1. vapor-phase conversion of Ga(CH3)3 to Ga(CH3C(O)O)(CH3)2 by protonolysis with CH3C(O)OH (byproduct CH4): r2SCAN-D4//ωB97X-D3(BJ) (remark: the same calculation in ωB97M-V missed its lab check on activation energies) activation enthalpy at 298 K (from separated reactants, singlet path) -52.2 kJ/mol
2. gaseous ZnMe(NC4H8), name: methyl(pyrrolidino)zinc: binary-encounter-Bethe (BEB) theory on G0W0 levels//ωB97X-D3(BJ) (remark: not checked against measurements) total electron-impact ionization cross section at 8 eV 0.0538 Å², total electron-impact ionization cross section at 10 eV 0.436 Å², total electron-impact ionization cross section at 12 eV 1.10 Å², total electron-impact ionization cross section at 15 eV 3.25 Å², total electron-impact ionization cross section at 20 eV 7.33 Å², total electron-impact ionization cross section at 30 eV 13.3 Å²
3. HfZrO4 (Pc), Mg on Hf's site, polar orthorhombic phase, Hf and Zr in alternate (001) planes, charge -2, C1 symmetry: HSE06 at r2SCAN's lattice mean distance from Mg to 3 O neighbours (for the defect's Mg) 2.105 Å
4. hydrolysis of B-N in B(NH2)2-NHB(NH2)2 (boron nitride cluster model) in aqueous solution, +3 explicit H2O, pure H2O, associative: ωB97M-V/SMD//B3LYP-D4 (remark: this method missed its lab check) gas-phase electronic part of the Gibbs energy barrier at 25 °C 94.1 kJ/mol, continuum solvation part of the Gibbs energy barrier at 25 °C -52.3 kJ/mol, zero-point part of the Gibbs energy barrier at 25 °C 8.7 kJ/mol, thermal enthalpy part of the Gibbs energy barrier at 25 °C -3.6 kJ/mol, entropic (-TΔS) part of the Gibbs energy barrier at 25 °C 50.0 kJ/mol
5. amorphous Ga-Zn oxide (Ga:Zn = 1:2), Zn atom (bonded to 4 O; 3.95 Å from the defect) at an O vacancy holding two H (charge +2; as one H on metal and a hydroxyl; the missing O was bonded to 1 Ga and 3 Zn; nearest metals Ga at 1.7 Å, Zn at 2.3 Å, Zn at 2.8 Å, Zn at 3.0 Å and Zn at 3.4 Å): r2SCAN (remark: such values missed their lab check; a learned potential made the glass; the sign means little, as η is near 1) quadrupole coupling C_Q of ⁶⁷Zn -39.2 MHz, field-gradient asymmetry η 0.98
6. elementary step acac* + H2O2* -> Hacac* + OOH* on the Pt(111) surface, Hacac: acetylacetone (enol), acac: acetylacetonate: harmonic transition-state theory on rev-vdW-DF2 (remark: this method missed its lab check on barriers) log10 of the backward rate constant in s⁻¹ (300 °C, per site at unit coverages) 13.1
7. interstitial H near the interface of SiO2 on Si(111), 5.2 Å into the amorphous SiO2 from interface 1, bonded to 1 H at charge +1, bonded to 1 H at charge -1: HSE06 (remark: one site in one model; its rebonding leaves an atom further out short of a bond; the defect moves or rebonds away from this site; this method missed its lab check) transition level above valence band of Si (+1/0) 0.26 eV, transition level below conduction band of Si (+1/0) 0.87 eV, transition level above valence band of amorphous SiO2 (+1/0) 3.82 eV, transition level below conduction band of amorphous SiO2 (+1/0) 3.66 eV, transition level above valence band of Si (0/-1) 0.96 eV, transition level below conduction band of Si (0/-1) 0.17 eV
8. free-standing rock-salt (Fm-3m) AlN(110) slab with 10 cation layers, 2×2 slab model with a 46 Å² cross section, 2 H2O added to each of its two faces: one-shot HSE06 on r2SCAN+rVV10 orbitals and geometries (remark: not checked against measurements; sensitive to the arrangement of H) change in ionisation energy from the bare film (from the bulk band edge, mean of both faces) -1.61 eV
9. Ru (P63/mmc), ordered alloy with Ag on 1 of 16 Ru sites, neutral Ru15Ag cell of symmetry P-6m2, in tension along [0001], other stresses relaxed: r2SCAN (remark: run without spin, though a magnetic state lies lower at the highest stress) strain energy (at 12.5% tensile strain) 226.7 meV/atom, strain energy (at 15% tensile strain) 290.5 meV/atom, strain energy (at 17.5% tensile strain) 353.8 meV/atom, strain energy (at 20% tensile strain) 415.3 meV/atom
10. V_O with added H near the a-HfO2/a-Al2O3 interface, 1.9 Å deep in a-Al2O3, measured from interface 1: r2SCAN (remark: one site in one model; not checked against measurements) binding energy (positive if bound) relative to interstitial H 4.6 Å into the amorphous Al2O3 (Fermi level at the CBM of amorphous HfO2) -0.50 eV
11. Hf in place of one N atom 0.8 Å below the N-terminated ε-TaN(10-11) surface, Hf relaxes off the site: RPBE on rescaled rev-vdW-DF2 geometries (remark: the same calculation in rev-vdW-DF2 missed its lab check on pure metals; reference state: metastable, as a structure with a displaced host atom lies over 1 eV lower) segregation energy (from the like site 4.8 Å deep, negative if this site is favored) -8.42 eV
12. P substituting for Co at the Σ11 (113)[1-10] symmetric tilt grain boundary in fluorite CoSi2, one solute atom per 0.94 nm²: r2SCAN (remark: not checked against measurements; the host has moments that may be an artifact; the fracture surfaces are metastable) Rice-Wang change in the work of separation per solute atom (negative if embrittling) (solute left where the cleavage finds it) -0.84 eV, change in the work of separation per area (solute left where the cleavage finds it) -0.14 J/m², free-surface segregation energy from a substitutional site in bulk CoSi2 (negative if bound) (solute left where the cleavage finds it) -1.14 eV
13. amorphous ternary oxide containing gallium and zinc in a mole ratio of 1 to 1, O atom (bonded to 1 Ga and 2 Zn; 3.98 Å from the defect) at an O vacancy (charge +2; the missing O was bonded to 2 Ga and 1 Zn; nearest metals Ga at 3.0 Å, Zn at 3.0 Å, Ga at 3.0 Å, Ga at 3.0 Å and Ga at 3.7 Å): HSE06 on r2SCAN geometries (remark: such values missed their lab check; a learned potential made the glass; includes a lasting rearrangement of the glass) quadrupole coupling C_Q of ¹⁷O 4.73 MHz
14. Si-C bond scission in Si(OH)2F-CH3 (low-k SiCOH cluster model) by aqueous F⁻ in the presence of NH4⁺, with 3 extra water molecules treated explicitly, 1 mol L⁻¹ preassembled etchant, via an associative pathway: DLPNO-CCSD(T)/CBS//B3LYP-D4 plus ωB97M-V/SMD solvation (remark: this method missed its lab check) Gibbs energy barrier at 25 °C (largest rise from the reactants or any minimum reached first) 173.2 kJ/mol, log10 of the Eyring rate per bond in s⁻¹ (25 °C, 1 mol/L of preassociated etchant) -17.5
15. 4H-carborundum (P63mc, hexagonal), Cl substituting for C paired with an interstitial N atom (Cl_C–N_i), 4H polytype, charge -1, spin 1/2, on the hexagonal site of C, about Cs symmetry, nucleus: C with 4 Si at 1.86 to 1.90 Å, 2.91 Å from the atom with the most spin, mean of 2 alike: r2SCAN on HSE06 geometries net spin on the atom (in its Voronoi cell) 0.028 electrons
16. the reactant complex of the gas-phase ligand exchange RhCl(CO)2 + GeH4 → RhH(CO)2 + GeH3Cl, singlet: ωB97X-D3(BJ) Ge-Cl distance (bond that the reaction forms) 3.21 Å, Ge-Cl Mayer bond order (bond that the reaction forms) 0.06
17. theta-aluminum(III) oxide, F substituting for O paired with Mg substituting for Al (F_O–Mg_Al), charge-state-specific ground-state geometry: HSEsol (remark: not checked against measurements) relaxation volume (charge +1, Fermi level at the valence band top) 6.5 Å³, relaxation volume (charge +1, Fermi level at the conduction band bottom) 13.7 Å³
18. titanium (P63/mmc, hexagonal), vacancy-mediated Os diffusion, substitutional on the Ti site, paired with V_Ti: r2SCAN (remark: this method missed its lab check on differences between solutes; a lower path may be missing) activation energy of diffusion with equilibrium vacancies 2.99 eV, activation energy of diffusion at a fixed vacancy concentration 0.65 eV
19. Si on Ni's site in amorphous Ni50Zr50, mean over sites: RPBE on r2SCAN geometries (remark: the same calculation in r2SCAN missed its lab check; a learned potential made the glass; only 2 sites gave a value; sites were chosen for an easy hop of the host's atom) activation energy of the vacancy hop relative to Ni's own (barrier difference less binding) 0.25 eV
20. amorphous SiO2 with 4.1 OH per nm², loss peak (mostly the O-H stretch of OH bonded to Si) in the infrared difference spectrum (after less before, reacting groups only, field normal to the surface, 20 cm-1 line width) of the step O-H* + SiMe3Cl → O-SiMe3* + HCl, 1.5 nm² cell: r2SCAN+rVV10 (remark: such values missed their lab check in r2SCAN+rVV10; one small patch, and a learned potential made the glass; the product may have lower forms) harmonic wavenumber 3849 cm-1
21. h-boron nitride, Si substituting for B paired with a vacant B site (Si_B–Va_B), at the measured lattice, charge -1, spin 1/2, about C1 symmetry, nucleus: B with 3 N at 1.39 to 1.47 Å, 3.89 Å from the atom with the most spin: HSE06 (remark: in a test radical the isotropic part was over 25% off the all-electron value) principal ¹¹B hyperfine value (smallest in size) 7.89 MHz, principal ¹¹B hyperfine value (middle in size) 9.46 MHz, principal ¹¹B hyperfine value (largest in size) 19.5 MHz, core-polarization part of the isotropic ¹¹B hyperfine coupling -0.34 MHz
22. hafnium(IV) oxide (Pca21, orthorhombic), In substituting for Hf (In_Hf), total magnetic moment 1 μB for q = -2 and 0 μB for q = -3: r2SCAN (remark: one charge is never the lowest (negative U); the same atoms are lower as another defect; one vibration describes it poorly; from an extrapolated curve; such values missed their lab check) Huang Rhys factor (charge -3, from the geometry of charge -2) 49
23. β-Si3N4(0001) with 6.0 OH and 6.0 NH per nm², reaction O-H* + WF6 → O-WF5* + HF (first ligand exchange), 1.50 nm² cell: transition-state theory on HSE06-D3(BJ)//r2SCAN+rVV10 with a ωB97M-V cluster correction (remark: r2SCAN+rVV10 missed its lab check on barriers; a lower path may exist) log10 of the rate of crossing the barrier in s⁻¹ (from the gas at 1 Torr, per free site, 100 °C) -7.3, log10 of the rate of crossing the barrier in s⁻¹ (from the gas at 1 Torr, per free site, 200 °C) -5.6, log10 of the rate of crossing the barrier in s⁻¹ (from the gas at 1 Torr, per free site, 300 °C) -4.5, log10 of the rate of crossing the barrier in s⁻¹ (from the gas at 1 Torr, per free site, 400 °C) -3.7
24. oxygen interstitial (O_i) in amorphous Ga-Zn oxide with Ga:Zn = 2:1, averaged across sites: DD-PBE0 (remark: a learned potential made the glass; not checked against measurements; a lower hop is often missed) lowest single-hop barrier (charge -2, the spare oxide ion moves on) 1.01 eV
25. Al(CH3)F* → Al(CH3)* + F* on Rh(100): rev-vdW-DF2 (remark: this method missed its lab check) activation barrier from the adsorbed reactant 1.05 eV
26. polar orthorhombic (Pca21) ZrO2 with Sr on 6.25% of the cation sites and Ta on 12.5% of the cation sites, stress-free, one quasi-random Zr26Ta4Sr2O64 cell, uniform polarization reversal through the tetragonal structure: r2SCAN+rVV10 (remark: this method missed its lab check; probably an upper bound; the tetragonal structure is distorted; real films switch at far lower fields) intrinsic coercive field from the path's steepest slope (forward) 9.5 MV/cm, intrinsic coercive field from the path's steepest slope (backward) 8.7 MV/cm
27. hydrogenated amorphous silicon carbide (a-SiC:H, 42 at.% H, Si40C44H60 cell), reaction Si-H + H2S → Si-SH + H2 of one molecule with one Si-H bond, at one 1.49 Å bond picked for a low product, with the attacked Si bonded to 1 H and 3 C, and the leaving H to 1 Si, in the product: r2SCAN+rVV10 (remark: the glass is a bond-switching model) distance from the attacked Si to the molecule's S 2.17 Å
28. cubic diindium trioxide, Ti substituting for In paired with interstitial O (Ti_In–O_i), charge +2, spin 1/2, on the In site with 6 O at a mean 2.19 Å, about C1 symmetry, nucleus: O with 1 O at 1.31 Å, 1 Ti at 2.13 Å and 1 In at 2.27 Å, part of the defect and with the most spin: PBEsol on HSE06 geometries isotropic ¹⁷O hyperfine coupling a -19.8 MHz, axial ¹⁷O hyperfine coupling b (A∥ = a + 2b) -77.4 MHz, net spin on the atom (in its Voronoi cell) 0.451 electrons
29. the gas-phase oxidative addition Ir(hfac)(CO)2 + SiH2Cl2 → Ir(SiH2Cl)(hfac)Cl(CO)2, hfac: hexafluoroacetylacetonate: ωB97X-D3(BJ) Si-Cl distance (broken bond, in the product) 3.06 Å, Si-Cl Mayer bond order (broken bond, in the product) 0.11, Ir-Si distance (new bond in the product) 2.35 Å, Ir-Si Mayer bond order (new bond in the product) 0.86, Ir-Cl distance (new bond in the product) 2.33 Å, Ir-Cl Mayer bond order (new bond in the product) 0.77
30. adsorbate-free Al(111), band of the rock of CH3 bonded to Si (the lower in wavenumber of 2 such; 3 modes per cell) at the reacting site after the step SiMe3* → SiMe2* + Me* (earlier: SiMe3(NMe2) dissociates at its bond to NMe2), 1.1 nm² surface cell: r2SCAN+rVV10 (remark: such values missed their lab check in r2SCAN+rVV10; the product may have lower forms) harmonic wavenumber of the band's lowest mode 709 cm-1, harmonic wavenumber of the band's highest mode 759 cm-1
31. antipolar Pbca-ZrO2 with 3.12% of the host cations replaced by strontium and 6.25% by tantalum, zero pressure, one Zr29Ta2SrO64 SQS: HSE06 on r2SCAN+rVV10 geometries (remark: not checked against measurements) highest filled level relative to the polar Pca21 phase's (aligned at the anions) -0.01 eV, lowest empty level relative to the polar Pca21 phase's (aligned at the anions) -0.12 eV
32. HfO2/SiO2 on Si(001), O atom (bonded to 3 Hf at 2.00 to 2.12 Å; 2.6 Å from the defect's centre; 4.5 Å into the amorphous HfO2 from the SiO2/HfO2 interface nearest the channel's upper face) at an O vacancy (charge +2; 3.5 Å into the amorphous HfO2 from the SiO2/HfO2 interface nearest the channel's upper face) in a stack: PBEsol ΔSCF on HSE06 geometries (remark: atoms' shifts narrowly missed their lab check; one small model of the interface; atoms move off their sites; the defect has rebonded away from its first site; a final state kept from drawing electrons into an empty level; without the defect, a final state kept from drawing electrons into an empty level) core-level O 1s binding-energy shift (relative to the same atom without the defect) 0.04 eV, initial-state part of the O 1s shift (relative to the same atom without the defect) 0.10 eV, final-state (screening) part of the O 1s shift (relative to the same atom without the defect) -0.06 eV